Simulation summary

formula & symmetry & system & method & remark & result \\
\hline
triclinic KV3Te3(010) surface & P-1 & - & r2SCAN+rVV10 & - & specific surface energy 0.27 J/m2 \\
rhombohedral Al3Cr4TiO12 & R-3 & - & HSE06 & - & calculated Eg 2.14 eV \\
Cu7Se4 & I41/amd & - & r2SCAN & - & modulus of rigidity 22 GPa; Young modulus 60 GPa \\
triclinic ZnScGaTiO6 & P-1 & - & DD-RSH-CAM with spin-orbit coupling & - & calculated Eg 6.20 eV \\
A15 Mo3Sn & Pm-3n & - & PBEsol & - & bulk modulus B 236 GPa \\
BaBe3O4 & P-62c & (10-14) surface & r2SCAN & - & specific surface energy 1.21 J/m2 \\
tetragonal NbGa2Al(112) surface & I-4m2 & - & r2SCAN & on (112), C next to Ga and Nb, H to Al and Nb & r2SCAN dissociative adsorption energy of CH4 (adjacent fragments) 0.25 eV \\
monoclinic Zr4N5 & C2/m & - & r2SCAN & - & modulus of rigidity 124 GPa; Young modulus 312 GPa \\
orthorhombic K2P3 & Fmmm & - & r2SCAN+rVV10 & - & density 2.04 g/cm3; formation energy with respect to competing phases -34 meV/atom; cohesive energy per atom 3.07 eV atom⁻¹ \\
cubic LaIn3 & Pm-3m & - & MS2 & - & magnetization M 0.00 μ_B/atom \\
rhombohedral Ba4ZrO6 & R-3c & - & r2SCAN & - & bulk modulus B 83 GPa \\
monoclinic PdGa5Al3O14 & Cm & - & r2SCAN & - & modulus of rigidity 84 GPa; Young modulus 218 GPa \\
FeTaW6Se16 & Amm2 & - & HSE06 & - & calculated Eg 0.00 eV \\
NiSb23O33(OH)3·H2O & P1 & - & r2SCAN & - & density 5.41 g/cm3; formation energy with respect to competing phases 34 meV/atom; cohesive energy per atom 4.01 eV atom⁻¹ \\
monoclinic NaAgGa2O4(011) surface & Pc & - & r2SCAN & may be polar & specific surface energy 1.12 J/m2 \\
α-silver metavanadate & C2/c & - & r2SCAN+rVV10 & - & modulus of rigidity 13 GPa; Young modulus 35 GPa \\